Simulation summary

formula	symmetry	case	theory	V/N [A^3/atom]
Rb2K2AuBr2Cl	P2/m, No. 10	+3.6% biaxial strain parallel to (001)	GGA-PBEsol	37.5
In6GaBi	P4/mmm, No. 123	+3% biaxial strain parallel to (100)	BLYP	31.7
Cs2Rh2NiS4	Cmme	-1.6% biaxial strain in the (001) plane	PET-OMAD-S (machine-learned potential)	23.6
Mn2Zn2N	P4/mmm	-	LDA	11.7
ordered La4YSbSe0.5S1.5	C2/m, No. 12	-	PET-OMat-S (machine-learned potential)	30.5
Fe2Ni	Immm	+1% biaxial strain in the (010) plane	MACE-MPA-0 (machine-learned potential)	11.6
Mg4MnSTe4	I-4, No. 82	-	PET-OMat-S (machine-learned potential)	31.3
HfMn4Zn	F-43m, No. 216	-	GGA-PBEsol	12.5
Sn2Ge3Se2Te3	Imm2	-1.5% uniaxial strain along [001]	GGA-PBEsol	26.3
LiYbTe2	Fd-3m	-	GGA-PBEsol	26.7
VPtS3Se	P3m1, No. 156	non-spin-polarized	rev-vdW-DF2	18.9
PdIn2SnO6	R3	-	HSE	12.5